According to r2SCAN+rVV10, ordered Mg0.25Cd0.75Se (I-42m, #121) has a bulk modulus B of 53 GPa.

At the r²SCAN level, Ni3Sb2Te2 (Cm) shows a volume of 19.8 Å3/atom.

At the r2SCAN+rVV10 level, MnTi3Se6 (manganese titanium selenide) (R-3, #148) shows a net spin moment of 0.30 Bohr magnetons per atom.

According to r²SCAN, intermetallic YbCu4Ga8 (I4/mmm, #139) has a bulk modulus B of 97 GPa.

According to r²SCAN, the (001) surface of Ca8Y (I4/mmm) has a surface energy per unit area of 0.53 J/m².

According to r²SCAN, Y6SnS4 (Cmcm) has a formation energy from the elements of -1.85 eV/atom.

At the r²SCAN level, Y3Si5ON9 (Pbcm) shows a bulk modulus B of 185 GPa.

At the r2SCANh level, Ca15CdGe16O48 (Cm, #8) shows a net spin moment of 0.00 Bohr magnetons per atom.